compound  symmetry  functional  formation energy [eV/atom]  expt.
ZnBeSe2  I-42d  DFT (r2SCAN)  -0.88  -
Gd2O  Pn-3m  DFT (r2SCAN)  -1.91  -
Bi2Ac3Sb  P-3m1  DFT (r2SCAN)  -1.37  -
ZnNi2La2  Immm  DFT (r2SCAN)  -0.32  -
Hf2TiO6  P21/c  hybrid DFT (HSE06)  -3.46  -
CuMn2Li5P4  I-4  DFT (r2SCAN)  -0.62  -
FeBaS2  C2/c  r2SCAN+rVV10  -1.51  -
BiSrBa  I4/mmm  DFT (r2SCAN)  -1.01  -
PdCsBr3  Pm-3m  r2SCAN+rVV10  -1.12  -
Na3As (trisodium arsenide)  Fm-3m  HSEsol  -0.44  Na3As (P63/mmc): formation enthalpy -217.7 kJ/mol
Bi2Rh2Li3Na  P-4m2  DFT (r2SCAN)  -0.30  -
Fe3O5  C2/c  r2SCAN+U  -1.51  -
SnK2As2S6  P-3  DFT (r2SCAN)  -0.73  -
ZnCaH4  Cmcm  DFT (r2SCAN)  -0.35  -
BaBeF4  Pnma  DFT (r2SCAN)  -3.94  -
PbSrI2F2  P4/nmm  HSE06+D3  -2.33  -
Pb2AlSbO6  R3  r2SCAN+rVV10  -1.96  -
Co5Ti2Hf3As5  R3m  DFT (r2SCAN)  -0.82  -
Gd2N2H  Cm  DFT (r2SCAN)  -1.38  -
La5S8I15  P1  DFT (r2SCAN)  -1.25  -
LuRaCsCl6  Pc  DFT (PBE)  -2.35  -
AlCuCoSc  F-43m  DFT (r2SCAN)  -0.40  -
AgMgGd  P-62m  DFT (r2SCAN)  -0.25  -
Cr5K4Se7S3  Cm  DFT (r2SCAN)  -1.10  -
WMnCl5  P-6  r2SCAN+U  -1.24  -
TiCuLiBr6  P1  HSEsol  -1.21  -
Tc2CoCdO6  Pmc21  r2SCAN+U  -1.54  -
CeOBr  P63/mmc  r2SCAN+rVV10  -3.02  -
LaSeBr  R-3m  HSEsol  -2.21  -
W3CoB  Cmcm  DFT (r2SCAN)  0.08  -
NaYO2 (sodium yttrium oxide)  C2/c  DFT (r2SCAN)  -3.05  -
Hg3Rb2Te4  P42/mcm  r2SCAN+rVV10  -0.54  -